First-principles data

formula	case	theory	remark	result
a free-standing (101) film of 6 cation layers cut from tetragonal (P42/nmc) HfO2	indexed on a 3.6 × 3.6 × 5.2 Å cell, with 2 H2O taken up on each face, doped with 2 N for O and 1 O vacancy per 45 Å² cell, dopants in the middle layers	PBEsol on r2SCAN+rVV10 geometries	not checked against measurements; sensitive to the arrangement of H; its sign can depend on which middle layer the dopants took	Δ(ΔE_vac) on doping (higher minus lower vacuum-level face of the undoped film) 0.44 eV
isolated slab with 6 metal-atom layers built from bulk ferroelectric Pca21 ZrO₂ in the (111) orientation	polar c axis, 1 OH⁻ and 1 H⁺ on the positive and negative faces respectively, doping 1 Sr_Zr and 1 O vacancy per 46 Å², dopants at the positive-face surface cation layer	r2SCAN on r2SCAN+rVV10 geometries	not checked against measurements; includes a lasting rearrangement of the host; sensitive to the arrangement of H	Δ[E_vac(+P face) − E_vac(−P face)] on doping -0.84 eV
isolated slab with 6 metal-atom layers built from bulk ferroelectric Pca21 ZrO₂ in the (111) orientation	polar axis c, with 1 × (OH⁻ added on the positive face and H⁺ added on the negative face), doped with 1 Ti for Zr per 46 Å² cell, dopants in the outermost cation layer at the polarization's negative face	LDA on r2SCAN+rVV10 geometries	not checked against measurements; sensitive to the arrangement of H	Δ[E_vac(+P face) − E_vac(−P face)] on doping -0.11 eV
a free-standing (001) film of 6 cation layers cut from polar orthorhombic (Pca21) Hf0.5Zr0.5O2	polar axis c, Hf and Zr in alternate planes, 1×2 cell, with 2 × (OH⁻ added on the positive face and H⁺ added on the negative face), doped with 1 Ca for Hf and 1 O vacancy per 53 Å² cell, dopants in the outermost cation layer at the polarization's positive face	LDA on r2SCAN+rVV10 geometries	not checked against measurements; includes a lasting rearrangement of the host; sensitive to the arrangement of H	Δ[E_vac(+P face) − E_vac(−P face)] on doping 0.78 eV